Computed values

TASK gives FrCs2NbO4 in I-42m, #121 (remark: doubtful) a directionally averaged hole effective mass (harmonic mean) of 5.000 m_e.